{"formula": "otherwise H-terminated Ge(001)-(2×1)", "case": "reaction BCl3(g) → BCl2* + Cl* (dissociative adsorption; BCl2 goes to the Ge atom and Cl to the Sn atom) at neighbouring atoms of two dimers in one row (bare Ge and bare Sn), 2.56 nm² cell", "xc": "r²SCAN+rVV10", "remark": "this method missed its lab check on barriers; no saddle was found", "activation energy relative to the initial point of the path [eV]": 0.00}